Computed values

- Zn3BeTe4 [I-42m], substitutional Al on the Zn site (Al_Zn), 4d site at (0, 0.5, 0.25): HSE (1+/1-) charge transition level above the VBM 2.31 eV, (1+/1-) charge transition level below the CBM 0.47 eV